Computed values

Crystal; Symmetry; System; Theory; Theoretical bandgap energy [eV]
scandium hafnium telluride ScHfTe4; P2/m, No. 10; 2D sheet, 2-layer stack; HSE06+D3(BJ); 0.00
Au-Ag-Cu compound Au6Ag5Cu; Immm, No. 71; (001)-oriented surface, 18.2 Å thin film; DFT (LDA); 0.00